Relaxed structures from a DFT study of the gas-phase oxidative addition NbCp(CO)3 + NH3 → NbH(NH2)Cp(CO)3

They can include metastable forms and fragments. Learned potentials proposed many of the starting structures.

A free molecule (8 C, 8 H, 1 N, 1 Nb and 3 O atoms, singlet), relaxed in ωB97X-D3(BJ):
21
pbc="F F F"
Nb 0.309 -0.285 -0.045
C -0.851 1.254 -1.541
H -0.606 1.312 -2.599
C -0.258 2.014 -0.504
H 0.513 2.772 -0.639
C -0.843 1.626 0.735
H -0.635 2.069 1.708
C -1.819 0.617 0.453
H -2.49 0.15 1.172
C -1.818 0.401 -0.955
H -2.454 -0.297 -1.497
C 0.183 -0.749 2.055
O 0.108 -0.988 3.169
C -0.709 -2.158 -0.536
O -1.117 -3.186 -0.796
C 2.169 0.815 0.292
O 3.197 1.273 0.446
H 1.021 -0.521 -1.676
N 1.762 -1.768 0.226
H 2.323 -2.098 -0.542
H 2.015 -2.249 1.075
